When the Si-decorated Σ7(321)/[-111] STGB in bcc-Mo (1.08 solute atoms per nm²) is calculated with RPBE (remark: the same calculation in r2SCAN missed its lab check), the segregation energy at the most stable site, relative to the most stable site in bulk Mo (negative = bound) is -0.91 eV.